r²SCAN on HSE06 geometries run on wurtzite AlN (space group P63mc), vacancy of Al next to a vacancy of N, charge -1, spin 1/2, about Cs symmetry, nucleus: Al with 4 N at 1.87 to 1.93 Å, 5.05 Å from the atom with the most spin, mean of 2 alike (remark: the isotropic part lacks core polarization) finished: ²⁷Al Fermi contact coupling A_iso = 7.14 MHz, ²⁷Al anisotropic hyperfine constant b (A∥ = a + 2b) = 0.84 MHz
DFT (PBEsol) run on Ge(100)-(2×1) with coadsorbed OH and H (one pair per dimer, all OH along one edge of the dimer row), band of the torsion of CH3 bonded to C (mixed with the skeletal bend at N bonded to two C and Hf; 2 modes per cell) at the reacting site after the step O-H* + Hf(NEtMe)4 → O-Hf(NEtMe)3* + HNEtMe, A_cell = 1.3 nm² (remark: not checked against measurements; the product may have lower forms; rough, from few k-points) finished: in-plane infrared intensity Ix + Iy per cell = 39 km/mol
RPBE//rev-vdW-DF2 run on O2_ads → 2 O_ads on MoSi2(112) (tetragonal, Si-terminated, O precoverage 7.3 nm⁻²), lateral cell area: 1.24 nm² (remark: the surface itself rearranges; the layer rearranges into a lower form than its reference; the layer has a lower arrangement that the search missed; counts from the reactant's rearranged layer; the top may be too high, as its layer is in a higher form than the reactant's; may include a further rebuilding of the surface) finished: activation barrier for the back reaction starting from separately adsorbed products = 6.27 eV
PBEsol on r²SCAN+rVV10 geometries run on vacuum-separated Hf0.5Zr0.5O2 (100) slab containing 6 cation planes and constructed from the non-centrosymmetric orthorhombic structure (space group Pca2_1), P ∥ c, alternating Hf/Zr planes, unpassivated (remark: not checked against measurements) finished: E_surf (mean of both faces) = 1.54 J/m^2, excess energy over the monoclinic bulk crystal (space group P21/c) = 464.7 meV per cation, energy of the parent bulk crystal relative to the bulk monoclinic (P21/c) phase = 55.2 meV per cation, vacuum level of the positively polarized surface relative to the negatively polarized surface = -0.18 eV
r²SCAN with semicore states run on amorphous InGaZnO4 quenched at 270 K/ps, O atom (bonded to 3 In and 1 Zn at 1.96 to 2.37 Å), quenched structure 6, no defects (remark: such values missed their lab check; a learned potential made the glass) finished: ¹⁷O quadrupole coupling constant (C_Q) = 4.06 MHz
r2SCAN meta-GGA run on GaN (space group P63mc), ordered alloy formed by replacing 1 out of every 4 Ga atoms with In, hexagonal wurtzite, P3m1-symmetric Ga3InN4 cell with no net charge, containing pure In (0001) atomic layers, stretched along [0001], free of lateral and shear stress finished: ε_trans along [2-1-10] at ε_axial = +14% = -1.6 %, ε_trans along [2-1-10] at ε_axial = +14.6% = -1.6 %, ε_trans along [2-1-10] at ε_axial = +15% = -1.6 %, ε_trans along [2-1-10] at ε_axial = +15.6% = -1.5 %, ε_trans along [2-1-10] at ε_axial = +16.2% = -1.5 %, ε_trans along [2-1-10] at ε_axial = +17.5% = -1.2 %
scalar-relativistic PBE0 run on isolated Cl⁰–Sb⁰ atom pair, lowest-energy state found, with respect to the isolated atoms (remark: not checked against measurements) finished: interatomic potential energy U(r) at r = 2 Å = -1.858 eV, interatomic potential energy U(r) at r = 2.2 Å = -3.039 eV
PBEsol + transition-state theory with r²SCAN vibrations run on Al adatom on Au-terminated fluorite AuAl2(100), unreconstructed, termination with the lowest surface energy (remark: the same calculation in r2SCAN missed its lab check on pure metals' adatoms; its lowest form is 2 × Al vacancy plus 3 × Al adatom; may not be converged with the cell's size; this ideal face wouldn't be stable in equilibrium) finished: log₁₀(Dd / cm² s⁻¹) at 300 °C = -10.5
RPBE ΔSCF on r²SCAN+rVV10 geometries run on bare (110)-oriented molybdenum surface, C atom (bonded to 2 H and 2 C; one of 2 alike) of intact adsorbed tricarbonyl(1,3-cyclohexadiene)ruthenium, surface coverage 0.89 nm⁻² (remark: its lab check passed, but had no case like this; a charge-transfer final state, so the main line may lie higher) finished: C 1s core-level binding energy relative to EF (calibrated against one experimental peak) = 284.81 eV
DFT (PBEsol) run on Ir (space group Fm-3m), Co on Ir's site at the 1/2⟨110⟩ 60° dislocation, Burgers vector 1/2⟨110⟩, line along ⟨110⟩, glide plane (111), one defect per 8.1 Å of line finished: dNN(Co) at the dislocation core = 2.52 Å, Loewdin partial charge of the cobalt atom at the dislocation core = 0.32 e, Hirshfeld moment on the Co atom at the dislocation core = 0.36 μB, lowest-energy site to core center distance = 4.0 Å, ΔV/V (Voronoi) of its most favorable site in the clean core = -2.1 %
ωB97M-V/C-PCM//B3LYP-D4 run on Si–C bond hydrolysis of the low-k SiCOH model cluster Si(OH)F2-CH3 in liquid water, associative pathway in pure water, 3 extra explicit H2O (remark: this method missed its lab check) finished: maximum Gibbs energy rise from the reactants or any minimum to a later transition state at 25 °C = 174.2 kJ/mol, base-10 logarithm of the per-bond Eyring rate (s⁻¹) in neat water at 25 °C = -17.7
scalar-relativistic r²SCAN run on an isolated pair of neutral Br and Sr atoms, lowest electronic state found, relative to the separate atoms (remark: not checked against measurements) finished: interatomic potential energy U(r) at r = 0.3 Å = 8475.6 eV, interatomic potential energy U(r) at r = 0.35 Å = 5730.9 eV, interatomic potential energy U(r) at r = 0.4 Å = 3965.9 eV, interatomic potential energy U(r) at r = 0.45 Å = 2852.6 eV, interatomic potential energy U(r) at r = 0.5 Å = 2128.0 eV, interatomic potential energy U(r) at r = 0.6 Å = 1150.4 eV
RPBE-D3//r²SCAN+rVV10 run on AlMe3 adsorbed on bare β-Si3N4(10-10), coverage 0.76 per nm², reacted: split into AlCH3 (on N) and 2 × CH3 (on Si), 2 Al-C bonds opened (remark: not checked against measurements) finished: reactive adsorption energy (against half a free Al2Me6 molecule) = -7.24 eV
scalar-relativistic MP2 run on isolated Cl⁰–Cu⁰ atom pair, lowest-energy state found, with respect to the isolated atoms (remark: not checked against measurements) finished: interatomic potential energy U(r) at r = 1.8 Å = -3.460 eV
ωB97M-V//ωB97X-D3(BJ) run on gas-phase dissociation AlMe2(NHMe) → AlMe2 + NHMe (remark: not checked against measurements) finished: dissociation energy at 0 K = 4.42 eV
scalar-relativistic r²SCAN run on isolated Mo⁰–Os⁰ atom pair, lowest-energy state found, with respect to the isolated atoms (remark: not checked against measurements) finished: interatomic potential energy U(r) at r = 0.8 Å = 646.5 eV, interatomic potential energy U(r) at r = 0.9 Å = 380.6 eV, interatomic potential energy U(r) at r = 1 Å = 225.9 eV